Relaxed structures from a DFT study of these cases:
- HfCl4 adsorbed on a full inhibitor layer of (dimethylamino)dimethyl(3,3,3-trifluoropropyl)silane (bound by SiMe2(C2H4CF3)(NMe2) + H* → SiC5H10F3* + C2H7N; 2.1 per nm²) on amorphous SiO2 with 4.1 OH per nm²
- the reaction O-H* + HfCl4 → O-HfCl3* + HCl at a full inhibitor layer of (dimethylamino)dimethyl(3,3,3-trifluoropropyl)silane (bound by SiMe2(C2H4CF3)(NMe2) + H* → SiC5H10F3* + C2H7N; 2.1 per nm²) on amorphous SiO2 with 4.1 OH per nm²
- the reaction O-[C5H10F3Si]* + HfCl4 → O-HfCl3* + [C5H10F3Si]Cl at a full inhibitor layer of (dimethylamino)dimethyl(3,3,3-trifluoropropyl)silane (bound by SiMe2(C2H4CF3)(NMe2) + H* → SiC5H10F3* + C2H7N; 2.1 per nm²) on amorphous SiO2 with 4.1 OH per nm²
- HfCl4 adsorbed on a full inhibitor layer of (dimethylamino)dimethyl(3,3,3-trifluoropropyl)silane (bound by SiMe2(C2H4CF3)(NMe2) + H* → SiC5H10F3* + C2H7N; 2.1 per nm²), less one molecule per cell, on amorphous SiO2 with 4.1 OH per nm²
- the reaction O-H* + HfCl4 → O-HfCl3* + HCl at a full inhibitor layer of (dimethylamino)dimethyl(3,3,3-trifluoropropyl)silane (bound by SiMe2(C2H4CF3)(NMe2) + H* → SiC5H10F3* + C2H7N; 2.1 per nm²), less one molecule per cell, on amorphous SiO2 with 4.1 OH per nm²
- the reaction O-[C5H10F3Si]* + HfCl4 → O-HfCl3* + [C5H10F3Si]Cl at a full inhibitor layer of (dimethylamino)dimethyl(3,3,3-trifluoropropyl)silane (bound by SiMe2(C2H4CF3)(NMe2) + H* → SiC5H10F3* + C2H7N; 2.1 per nm²), less one molecule per cell, on amorphous SiO2 with 4.1 OH per nm²

They can include metastable forms and reference structures, such as a clean host or a free molecule. Learned potentials proposed many of the starting structures, and made any amorphous part.

A slab (C15Cl4F9H39HfO60Si32), relaxed in r2SCAN+rVV10 with the first 34 atoms held:
160
Lattice="12.0481 0 0 -0.1842 12.0409 0 0 0 30" pbc="T T F"
H 6.495 8.504 6
H 1.397 2.37 6.221
H 5.891 4.253 6.189
H 11.44 11.547 6.235
O 0.269 11.591 6.618
O 0.771 2.226 6.933
O 8.161 3.645 7.092
H 10.633 4.226 7.212
Si 6.606 3.958 7.436
Si 6.571 8.685 7.449
Si 0.771 0.764 7.654
O 7.192 10.182 7.744
H 2.94 4.14 7.884
Si 9.444 3.98 8.027
O 5.941 2.668 8.148
O 7.549 7.546 8.092
O 5.076 8.57 8.086
O 2.237 0.405 8.21
O 6.488 5.182 8.481
O 9.145 0.083 8.704
O 11.695 0.874 8.784
O 9.067 5.368 8.81
O 3.884 10.753 8.875
O 9.703 2.679 8.951
Si 7.654 6.183 8.968
Si 7.948 10.878 9.001
Si 3.326 0.06 9.346
Si 10.2 1.178 9.301
Si 4.285 9.267 9.312
O 8.806 9.659 9.647
O 2.968 8.441 9.835
O 6.863 11.426 10.101
O 5.329 9.28 10.562
O 2.308 11.819 10.685
Si 3.015 4.313 9.327
O 3.026 5.907 9.469
O 4.478 1.161 9.66
Si 5.361 2.516 9.666
O 4.374 3.741 9.991
O 1.779 3.643 10.131
O 7.345 6.442 10.535
Si 2.842 7.028 10.587
O 6.55 2.636 10.786
O 10.327 1.085 10.905
Si 9.188 9.488 11.22
O 1.396 6.792 11.294
O 11.729 3.267 11.538
O 10.654 10.065 11.481
Si 1.301 3.331 11.648
O 4.124 7.038 11.597
Si 7.081 11.495 11.703
O 9.018 7.979 11.752
Si 10.484 2.326 11.933
O 9.062 3.162 11.857
Si 4.967 8.404 11.919
Si 7.594 2.436 12.01
Si 7.68 7.082 11.979
Si 2.007 0.313 12.127
O 7.94 0.865 12.064
O 1.983 1.943 12.138
O 8.146 10.356 12.108
O 0.303 11.881 12.338
O 6.415 7.973 12.497
O 1.688 4.583 12.639
O 5.823 11.337 12.697
Si 1.147 6.125 12.763
Si 11.415 10.657 12.779
O 3.984 9.269 12.859
O 7.977 5.983 13.11
O 2.74 11.623 13.242
O 0.283 9.413 13.253
O 10.774 1.829 13.43
O 11.701 6.1 13.408
O 7.07 2.809 13.5
H 9.352 3.851 13.734
O 1.908 7.2 13.735
Si 3.365 10.301 13.949
O 10.354 11.27 13.866
F 3.867 2.519 14.246
H 7.884 10.242 14.181
Si 1.126 8.527 14.316
Si 5.938 11.316 14.354
Si 10.32 0.729 14.531
O 9.198 4.197 14.621
Si 8.544 5.684 14.606
O 8.772 1.108 14.841
Si 7.361 1.897 14.837
H 5.715 8.217 14.786
O 7.166 10.372 14.811
O 6.218 0.782 14.887
F 1.942 1.73 14.899
O 2.268 9.522 14.865
O 4.552 10.747 14.928
Si 11.311 6.525 14.966
O 9.711 6.755 14.978
H 2.324 4.313 15.053
H 4.69 6.797 15.065
C 3.052 2.389 15.318
O 0.007 7.945 15.329
C 5.266 7.589 15.553
O 7.382 5.698 15.726
O 11.205 0.836 15.854
C 2.695 3.727 15.898
O 11.815 5.44 16.025
H 7.33 3.763 16.102
H 4.579 8.213 16.13
F 3.674 1.574 16.184
O 7.13 2.809 16.197
H 3.626 4.191 16.235
H 2.595 6.734 16.288
H 8.385 8.568 16.305
H 1.538 11.364 16.407
H 10.891 9.734 16.525
Si 6.597 6.892 16.632
H 0.876 2.939 16.753
C 1.666 3.647 17.025
H 9.416 10.592 16.983
C 7.848 8.152 17.155
C 10.465 10.44 17.242
Si 11.556 0.019 17.266
Si 0.827 5.295 17.31
C 2.085 6.663 17.25
C 1.169 11.763 17.356
H 1.865 0.675 17.512
H 1.641 7.636 17.469
F 3.558 10.003 17.571
Cl 7.445 0.057 17.729
H 7.359 8.987 17.664
H 8.581 7.715 17.839
H 2.132 3.279 17.944
H 5.02 5.45 17.852
H 2.839 6.467 18.015
C 5.851 6.098 18.143
H 10.481 9.966 18.227
Cl 8.8 3.969 18.344
H 1.081 9.816 18.341
H 11.261 2.135 18.507
Hf 7.196 2.241 18.511
C 1.523 10.805 18.493
H 6.596 5.458 18.619
C 11.055 1.081 18.703
Cl 4.97 2.835 18.706
C 3.004 10.591 18.655
H 4.609 7.8 18.758
H 9.995 0.982 18.939
C -0.069 5.351 18.928
F 3.67 11.741 18.859
H 11.325 6.224 18.991
H 11.368 4.468 19.114
C 5.367 7.127 19.166
H 6.19 7.751 19.524
H 1.164 11.172 19.459
H 11.601 0.802 19.608
H 0.666 5.428 19.733
F 3.271 9.784 19.706
F 3.681 5.725 20.083
C 4.769 6.478 20.387
Cl 7.634 1.774 20.738
F 5.641 5.659 21.005
F 4.368 7.39 21.289

A slab (C15Cl4F9H39HfO60Si32), relaxed in r2SCAN+rVV10 with the first 34 atoms held:
160
Lattice="12.0481 0 0 -0.1842 12.0409 0 0 0 30" pbc="T T F"
H 6.495 8.504 6
H 1.397 2.37 6.221
H 5.891 4.253 6.189
H 11.44 11.547 6.236
O 0.269 11.591 6.618
O 0.771 2.226 6.933
O 8.161 3.645 7.092
H 10.633 4.226 7.212
Si 6.606 3.958 7.436
Si 6.571 8.685 7.449
Si 0.771 0.764 7.654
O 7.192 10.182 7.744
H 2.94 4.14 7.884
Si 9.444 3.98 8.027
O 5.941 2.668 8.148
O 7.549 7.546 8.092
O 5.076 8.57 8.086
O 2.237 0.405 8.21
O 6.488 5.182 8.481
O 9.145 0.083 8.704
O 11.695 0.874 8.784
O 9.067 5.368 8.81
O 3.884 10.753 8.875
O 9.703 2.679 8.951
Si 7.654 6.183 8.968
Si 7.948 10.878 9.001
Si 3.326 0.06 9.346
Si 10.2 1.178 9.301
Si 4.285 9.267 9.312
O 8.806 9.659 9.647
O 2.968 8.441 9.835
O 6.863 11.426 10.101
O 5.329 9.28 10.562
O 2.308 11.819 10.685
Si 2.999 4.292 9.329
O 2.95 5.881 9.513
O 4.47 1.167 9.661
Si 5.358 2.522 9.668
O 4.374 3.754 9.983
O 1.785 3.549 10.105
O 7.335 6.434 10.531
Si 2.818 7.039 10.599
O 6.52 2.638 10.812
O 10.326 1.083 10.903
Si 9.18 9.469 11.216
O 1.364 6.877 11.31
O 10.667 10.007 11.444
O 11.707 3.27 11.52
Si 1.273 3.316 11.624
O 4.104 7.042 11.603
Si 7.088 11.497 11.705
O 9.041 3.161 11.787
O 9.004 7.964 11.762
Si 10.452 2.342 11.928
Si 4.969 8.397 11.919
Si 7.598 2.446 12.01
Si 7.679 7.048 11.981
Si 1.997 0.313 12.124
O 7.934 0.869 12.061
O 8.156 10.358 12.106
O 1.947 1.946 12.209
O 0.299 11.857 12.295
O 6.409 7.935 12.499
O 1.647 4.617 12.55
Si 1.117 6.146 12.744
Si 11.443 10.608 12.722
O 5.839 11.34 12.718
O 3.997 9.278 12.863
O 7.999 5.915 13.08
O 0.354 9.39 13.177
O 2.721 11.632 13.258
O 10.799 1.786 13.397
O 11.675 6.127 13.401
O 7.111 2.794 13.527
F 3.999 3.53 13.739
O 1.897 7.17 13.766
O 10.383 11.189 13.824
Si 3.367 10.308 13.947
Si 1.135 8.528 14.299
H 7.904 10.24 14.259
Si 5.947 11.305 14.373
Si 10.361 0.652 14.464
O 9.324 4.162 14.577
Si 8.57 5.611 14.566
O 8.813 1.004 14.776
Si 7.44 1.85 14.823
H 1.65 3.759 14.772
H 5.77 8.183 14.779
O 7.134 10.311 14.834
O 6.268 0.762 14.941
Si 11.284 6.578 14.946
H 4.654 6.807 14.918
O 2.277 9.514 14.866
O 4.542 10.764 14.939
C 3.689 3.368 15.043
O 9.676 6.739 14.978
H 2.645 5.159 15.134
F 3.586 2.046 15.258
H 10.007 4.06 15.251
O -0.04 8.005 15.289
C 2.445 4.122 15.422
C 5.265 7.522 15.478
O 7.361 5.557 15.64
F 4.769 3.805 15.737
O 11.26 0.747 15.775
O 11.791 5.49 16.023
H 7.364 3.717 16.098
H 4.6 8.138 16.09
O 7.367 2.741 16.217
H 1.759 11.367 16.36
H 2.533 7.113 16.497
H 8.194 8.46 16.501
Si 6.498 6.676 16.568
H 2.195 1.023 16.764
C 2.014 4.018 16.885
C 1.687 0.112 17.073
H 1.554 3.046 17.077
Si 11.896 0.277 17.233
Si 0.851 5.434 17.299
C 7.722 7.867 17.286
C 1.889 6.979 17.369
H 11.788 9.881 17.418
H 10.106 10.378 17.371
H 1.289 7.879 17.499
H 2.874 4.091 17.558
H 4.515 5.683 17.589
Cl 8.146 0.057 17.681
H 8.505 7.341 17.835
C 11.082 10.632 17.788
H 11.257 2.541 17.901
C 5.56 5.748 17.903
H 5.91 4.718 17.968
H 7.242 8.568 17.973
H 1.927 11.857 18.038
H 2.535 6.891 18.248
C 11.438 1.614 18.448
Cl 5.012 2.033 18.371
Hf 7.327 2.095 18.464
Cl 8.583 4.113 18.538
C -0.055 5.249 18.898
H 10.532 1.389 19.013
H 11.405 4.338 18.979
H 11.32 6.096 19.046
H 0.186 1.807 19.17
C 5.638 6.403 19.28
H 5.189 7.4 19.28
C 11.024 10.588 19.319
F 9.977 8.46 19.407
H 6.671 6.511 19.619
F 0.088 8.516 19.586
H 0.666 5.261 19.72
H 10.133 11.098 19.691
H -0.16 11.076 19.781
C 11.003 9.197 19.885
F 3.636 5.346 20.001
C 4.925 5.605 20.338
F 5.514 4.411 20.551
Cl 7.651 1.616 20.713
F 10.895 9.203 21.224
F 4.895 6.249 21.516

A slab (C15Cl4F9H39HfO60Si32), relaxed in r2SCAN+rVV10 with the first 34 atoms held:
160
Lattice="12.0481 0 0 -0.1842 12.0409 0 0 0 30" pbc="T T F"
H 6.495 8.504 6
H 1.397 2.37 6.221
H 5.891 4.253 6.189
H 11.44 11.547 6.235
O 0.269 11.591 6.618
O 0.771 2.226 6.933
O 8.161 3.645 7.092
H 10.633 4.226 7.212
Si 6.606 3.958 7.436
Si 6.571 8.685 7.449
Si 0.771 0.764 7.654
O 7.192 10.182 7.744
H 2.94 4.14 7.884
Si 9.444 3.98 8.027
O 5.941 2.668 8.148
O 7.549 7.546 8.092
O 5.076 8.57 8.086
O 2.237 0.405 8.21
O 6.488 5.182 8.481
O 9.145 0.083 8.704
O 11.695 0.874 8.784
O 9.067 5.368 8.81
O 3.884 10.753 8.875
O 9.703 2.679 8.951
Si 7.654 6.183 8.968
Si 7.948 10.878 9.001
Si 3.326 0.06 9.346
Si 10.2 1.178 9.301
Si 4.285 9.267 9.312
O 8.806 9.659 9.647
O 2.968 8.441 9.835
O 6.863 11.426 10.101
O 5.329 9.28 10.562
O 2.308 11.819 10.685
Si 3.015 4.313 9.327
O 3.029 5.908 9.469
O 4.479 1.16 9.661
Si 5.361 2.516 9.666
O 4.373 3.741 9.991
O 1.778 3.647 10.131
O 7.343 6.442 10.535
Si 2.843 7.028 10.589
O 6.549 2.637 10.79
O 10.327 1.086 10.904
Si 9.188 9.487 11.22
O 1.395 6.792 11.294
O 11.727 3.27 11.538
O 10.656 10.06 11.478
Si 1.299 3.332 11.647
O 4.123 7.04 11.6
Si 7.083 11.496 11.703
O 9.016 7.979 11.751
Si 10.484 2.326 11.934
O 9.061 3.163 11.863
Si 4.966 8.406 11.92
Si 7.594 2.434 12.012
Si 7.678 7.083 11.979
Si 2.005 0.313 12.125
O 7.944 0.865 12.061
O 1.981 1.944 12.137
O 8.148 10.357 12.108
O 0.302 11.88 12.33
O 6.414 7.976 12.498
O 1.688 4.583 12.64
O 5.825 11.34 12.699
Si 1.148 6.125 12.763
Si 11.42 10.651 12.773
O 3.982 9.273 12.858
O 7.975 5.985 13.11
O 0.295 9.409 13.241
O 2.735 11.626 13.245
O 10.777 1.824 13.428
O 11.699 6.105 13.404
O 7.075 2.8 13.507
H 9.329 3.859 13.739
O 1.91 7.195 13.74
Si 3.362 10.303 13.95
O 10.363 11.26 13.866
F 3.871 2.546 14.246
H 7.879 10.23 14.186
Si 1.129 8.526 14.314
Si 5.936 11.31 14.356
Si 10.327 0.719 14.527
O 9.187 4.205 14.628
Si 8.539 5.696 14.609
O 8.776 1.089 14.833
Si 7.368 1.883 14.839
H 5.697 8.212 14.784
O 7.157 10.356 14.811
O 6.22 0.774 14.895
F 1.946 1.752 14.896
O 2.267 9.523 14.868
O 4.547 10.749 14.93
Si 11.31 6.531 14.962
O 9.711 6.763 14.975
H 2.324 4.335 15.059
H 4.667 6.809 15.11
C 3.056 2.411 15.317
O 0.004 7.951 15.325
C 5.257 7.605 15.571
O 7.381 5.726 15.728
O 11.209 0.833 15.85
C 2.697 3.747 15.902
O 11.817 5.445 16.019
H 7.388 3.734 16.118
H 4.586 8.245 16.147
F 3.678 1.593 16.181
O 7.15 2.79 16.205
H 3.626 4.212 16.239
H 2.603 6.753 16.332
H 8.384 8.59 16.318
H 1.552 11.368 16.41
H 10.908 9.734 16.538
Si 6.597 6.912 16.64
H 0.882 2.948 16.756
C 1.668 3.661 17.029
H 9.432 10.582 17.007
C 7.847 8.171 17.167
Si 11.566 0.023 17.264
Si 0.819 5.302 17.313
C 2.064 6.683 17.278
C 10.485 10.44 17.255
C 1.179 11.771 17.356
H 1.876 0.682 17.511
H 1.599 7.651 17.472
F 3.578 10.04 17.591
Cl 7.448 0.044 17.736
H 7.362 9.003 17.682
H 8.581 7.728 17.846
H 2.135 3.295 17.947
H 5.021 5.469 17.862
H 2.795 6.505 18.069
C 5.859 6.109 18.151
H 10.515 9.971 18.242
H 1.089 9.824 18.338
Cl 8.788 3.96 18.362
H 11.277 2.142 18.507
Hf 7.189 2.228 18.518
C 1.525 10.814 18.496
H 6.604 5.459 18.611
C 11.066 1.089 18.7
Cl 4.968 2.838 18.702
C 3.004 10.605 18.677
H 4.637 7.813 18.799
H 10.004 0.994 18.933
C 11.95 5.347 18.919
F 3.66 11.754 18.914
H 11.291 6.217 18.974
H 11.34 4.462 19.093
C 5.395 7.13 19.189
H 6.225 7.745 19.544
H 1.152 11.177 19.458
H 11.609 0.804 19.604
H 0.622 5.427 19.738
F 3.257 9.779 19.718
F 3.703 5.739 20.113
C 4.808 6.471 20.409
Cl 7.614 1.759 20.747
F 5.679 5.63 20.999
F 4.436 7.375 21.333

A slab (C15F9H39O60Si32), relaxed in r2SCAN+rVV10 with the first 34 atoms held:
155
Lattice="12.0481 0 0 -0.1842 12.0409 0 0 0 27.5" pbc="T T F"
H 6.495 8.504 6
H 1.397 2.37 6.221
H 5.891 4.253 6.189
H 11.44 11.547 6.235
O 0.269 11.591 6.618
O 0.771 2.226 6.933
O 8.161 3.645 7.092
H 10.633 4.226 7.212
Si 6.606 3.958 7.436
Si 6.571 8.685 7.449
Si 0.771 0.764 7.654
O 7.192 10.182 7.743
H 2.94 4.14 7.884
Si 9.444 3.98 8.027
O 5.941 2.668 8.148
O 7.549 7.546 8.092
O 5.076 8.57 8.086
O 2.237 0.405 8.21
O 6.488 5.182 8.481
O 9.145 0.083 8.704
O 11.695 0.874 8.784
O 9.067 5.368 8.81
O 3.884 10.753 8.875
O 9.703 2.679 8.951
Si 7.654 6.183 8.968
Si 7.948 10.878 9
Si 3.326 0.06 9.347
Si 10.2 1.178 9.301
Si 4.285 9.267 9.312
O 8.806 9.659 9.647
O 2.968 8.441 9.835
O 6.863 11.426 10.101
O 5.329 9.28 10.562
O 2.308 11.819 10.685
Si 3.015 4.299 9.331
O 3.028 5.896 9.462
O 4.472 1.161 9.657
Si 5.364 2.512 9.666
O 4.379 3.74 9.99
O 1.796 3.622 10.159
O 7.314 6.458 10.521
Si 2.86 7.023 10.573
O 6.534 2.615 10.793
O 10.353 1.097 10.903
Si 9.183 9.473 11.217
O 1.413 6.797 11.277
O 10.664 10.021 11.468
O 11.723 3.281 11.559
O 4.135 7.034 11.589
Si 1.29 3.321 11.67
Si 7.093 11.497 11.708
O 9.039 3.165 11.768
O 9.007 7.963 11.751
Si 10.451 2.357 11.93
Si 4.975 8.4 11.919
O 7.968 0.859 12.041
Si 7.604 2.431 12
Si 7.667 7.068 11.967
Si 2.007 0.301 12.132
O 8.147 10.345 12.108
O 1.965 1.936 12.207
O 0.315 11.836 12.337
O 6.413 7.96 12.516
O 1.671 4.585 12.657
Si 1.153 6.133 12.735
O 5.849 11.352 12.73
Si 11.42 10.616 12.763
O 3.996 9.262 12.866
O 7.958 5.922 13.051
O 2.745 11.615 13.248
O 11.677 6.186 13.306
O 0.266 9.366 13.273
O 10.759 1.811 13.413
O 7.078 2.771 13.492
O 1.918 7.172 13.742
O 10.354 11.226 13.842
Si 3.374 10.295 13.952
Si 1.141 8.499 14.321
H 7.882 10.219 14.252
Si 5.947 11.318 14.389
Si 10.294 0.689 14.477
O 9.337 4.218 14.491
Si 8.576 5.652 14.517
O 8.75 1.004 14.808
Si 7.382 1.897 14.857
F 4.243 3.055 14.908
H 4.538 6.339 14.889
Si 11.262 6.564 14.853
O 9.666 6.819 14.89
H 5.356 7.91 14.884
O 2.273 9.507 14.86
O 7.136 10.322 14.855
O 4.551 10.734 14.946
O 6.233 0.766 14.97
H 10.118 4.131 15.05
H 1.958 4.15 15.135
F 2.636 1.636 15.268
O 0.038 7.888 15.356
C 4.971 7.115 15.526
O 7.414 5.607 15.633
O 11.181 0.8 15.816
C 3.294 2.689 15.799
O 11.645 5.317 15.8
H 7.334 3.788 16.006
C 2.37 3.838 16.098
H 4.174 7.551 16.134
O 7.322 2.831 16.163
H 10.422 9.72 16.293
H 2.996 4.654 16.467
H 1.223 10.991 16.488
Si 6.345 6.474 16.589
H 0.673 2.647 16.689
H 7.632 8.567 16.655
H 9.026 10.682 16.793
F 3.929 2.24 16.897
C 1.257 3.484 17.085
C 10.054 10.414 17.053
Si 11.119 11.934 17.207
H 5.252 4.396 17.313
Si 0.112 4.938 17.342
H 1.838 6.73 17.448
C 7.277 7.855 17.403
C 0.876 11.472 17.408
H 1.661 0.34 17.519
F 2.967 9.378 17.671
H 10.04 3.749 17.812
C 5.69 5.248 17.843
H 1.686 3.16 18.04
H 8.14 7.496 17.97
H 10.012 9.875 18.004
C 1.013 6.388 18.077
H 6.625 8.403 18.089
H 0.338 7.236 18.214
H 7.506 4.16 18.35
C 10.622 4.534 18.302
H 9.991 5.426 18.366
H 4.87 5.742 18.379
H 9.712 1.291 18.475
H 0.522 9.625 18.512
C 10.73 0.929 18.639
C 1.115 10.541 18.596
C 2.548 10.099 18.735
H 11.377 1.794 18.796
C 6.72 4.734 18.846
F 3.395 11.134 18.866
H 1.425 6.129 19.056
F 5.517 2.749 19.329
H 10.83 4.206 19.322
H 7.196 5.549 19.396
H 0.847 11.017 19.542
H 10.724 0.348 19.564
F 2.714 9.31 19.822
C 6.117 3.819 19.877
F 5.184 4.449 20.628
F 7.055 3.356 20.732

A slab (C15F9H39O60Si32), relaxed in r2SCAN+rVV10 with the first 34 atoms held:
155
Lattice="12.0481 0 0 -0.1842 12.0409 0 0 0 27.5" pbc="T T F"
H 6.495 8.504 6
H 1.397 2.37 6.221
H 5.891 4.253 6.189
H 11.44 11.547 6.235
O 0.269 11.591 6.618
O 0.771 2.226 6.933
O 8.161 3.645 7.092
H 10.633 4.226 7.212
Si 6.606 3.958 7.436
Si 6.571 8.685 7.449
Si 0.771 0.764 7.654
O 7.192 10.182 7.743
H 2.94 4.14 7.884
Si 9.444 3.98 8.027
O 5.941 2.668 8.148
O 7.549 7.546 8.092
O 5.076 8.57 8.086
O 2.237 0.405 8.21
O 6.488 5.182 8.481
O 9.145 0.083 8.704
O 11.695 0.874 8.784
O 9.067 5.368 8.81
O 3.884 10.753 8.875
O 9.703 2.679 8.951
Si 7.654 6.183 8.968
Si 7.948 10.878 9
Si 3.326 0.06 9.347
Si 10.2 1.178 9.301
Si 4.285 9.267 9.312
O 8.806 9.659 9.647
O 2.968 8.441 9.835
O 6.863 11.426 10.101
O 5.329 9.28 10.562
O 2.308 11.819 10.685
Si 3.021 4.301 9.333
O 3.02 5.896 9.476
O 4.476 1.162 9.662
Si 5.37 2.512 9.667
O 4.389 3.743 9.992
O 1.805 3.616 10.16
O 7.322 6.456 10.525
Si 2.851 7.027 10.586
O 6.563 2.625 10.782
O 10.342 1.075 10.902
Si 9.192 9.477 11.215
O 1.409 6.801 11.298
O 10.667 10.038 11.46
O 11.739 3.246 11.554
O 4.133 7.037 11.593
Si 1.308 3.32 11.674
O 9.017 7.966 11.742
Si 7.092 11.483 11.708
Si 10.497 2.3 11.947
O 9.075 3.142 11.876
Si 4.969 8.406 11.92
O 7.976 0.845 12.025
Si 7.604 2.407 12.008
Si 7.666 7.091 11.965
Si 2.014 0.305 12.134
O 8.151 10.339 12.11
O 1.989 1.939 12.211
O 0.313 11.861 12.324
O 6.414 7.986 12.507
O 1.666 4.587 12.657
O 5.854 11.35 12.736
Si 1.141 6.134 12.759
Si 11.437 10.624 12.754
O 3.989 9.267 12.863
O 7.94 5.972 13.078
O 0.317 9.383 13.215
O 2.749 11.616 13.245
O 11.67 6.172 13.342
O 10.801 1.779 13.434
O 7.064 2.744 13.493
H 9.328 3.893 13.596
O 1.908 7.174 13.763
O 10.378 11.213 13.85
Si 3.369 10.294 13.954
Si 1.134 8.517 14.312
H 7.885 10.193 14.271
Si 5.948 11.298 14.397
Si 10.311 0.668 14.508
O 9.324 4.259 14.491
Si 8.563 5.688 14.547
F 3.837 2.499 14.695
O 8.756 1.003 14.783
Si 7.378 1.876 14.867
H 4.549 6.453 14.909
Si 11.265 6.575 14.897
O 9.666 6.826 14.934
H 5.505 7.946 14.917
O 2.271 9.513 14.865
O 7.127 10.29 14.858
O 4.547 10.729 14.948
O 6.245 0.739 14.991
H 1.751 3.905 15.092
O -0.007 7.962 15.324
F 2.142 1.345 15.416
C 5.04 7.189 15.552
C 2.991 2.352 15.738
O 7.431 5.604 15.685
O 11.15 0.75 15.872
O 11.745 5.432 15.9
C 2.252 3.629 16.022
H 7.408 3.771 16.018
H 4.277 7.697 16.148
O 7.291 2.819 16.16
H 3.013 4.39 16.221
Si 6.338 6.443 16.642
H 10.303 9.851 16.552
H 1.569 11.213 16.596
F 3.717 1.927 16.784
H 8.784 10.719 16.779
H 0.521 2.734 16.935
H 7.693 8.476 16.863
H 2.295 6.637 17.084
C 1.25 3.516 17.171
H 5.215 4.329 17.18
C 9.778 10.554 17.204
H 0.659 9.905 17.344
Si 10.882 0.12 17.397
Si 0.342 5.133 17.396
C 1.194 10.838 17.548
C 7.272 7.752 17.564
H 9.02 1.69 17.846
C 5.603 5.156 17.785
F 3.174 9.553 17.753
C 1.535 6.487 17.856
H 1.025 7.442 17.999
H 1.76 3.228 18.096
H 10.169 4.422 18.197
H 8.092 7.335 18.153
H 6.609 8.299 18.239
H 9.64 10.071 18.176
C 0.301 11.871 18.228
H 1.025 0.777 18.322
H 4.74 5.613 18.285
C 9.905 1.347 18.389
H 7.432 4.121 18.368
C 2.393 10.465 18.377
H 10.511 2.222 18.635
C 10.971 5.049 18.594
F 3.173 11.522 18.66
C 6.567 4.601 18.831
H 10.565 6.052 18.753
H 2.052 6.249 18.789
F 5.478 2.504 19.013
H 9.568 0.906 19.331
H 0.071 11.548 19.251
H 6.937 5.386 19.496
H 11.262 4.653 19.57
F 2.034 9.912 19.56
C 5.931 3.557 19.71
F 4.876 4.054 20.399
F 6.806 3.086 20.624
